Simulation summary

When F8MnRb2 [#62] is calculated with TASK, the calculated difference between the minimum direct gap and the fundamental gap with the TASK functional is 0.00 eV.

When BeCo8Nb8O48Sr15 [#1] is calculated with r2SCAN+U, the mean atomic volume is 12 A^3/atom.

We ran r2SCAN with the RPA's correction on a neutral tantalum monovacancy in C5HfTa5 [#12] and found that its RPA-corrected E_f(V_Ta) is 3.99 eV.

When Ga7Rh8TiF48 [R-3] is calculated with r2SCAN0 (remark: the magnetic order is undecided), the magnetic moment is 0.0 Bohr magnetons per atom.

We ran r2SCAN on NSn3Zr5(11-22) [#193] and found that its r2SCAN-calculated energy of nondissociative adsorption of H2 is -0.43 eV.

We ran r2SCAN on Pd23AuSb12Te12 [R3] and found that its D_calc is 9.12 g/cm3, its energy above the convex hull of competing phases is 14 meV per atom, its cohesive energy of the solid is 3.62 eV/atom and its total density of states (TDOS) at E_F is 0.44 per eV per atom.

When NiPW [#189] is calculated with r2SCAN, the D_calc is 12.45 g/cm3, the energy above the convex hull of competing phases is 52 meV per atom, the cohesive energy of the solid is 5.69 eV/atom and the total density of states (TDOS) at E_F is 0.80 per eV per atom.

When zinc aluminate spinel is calculated with r2SCANh, the calculated bandgap energy is 5.8 eV.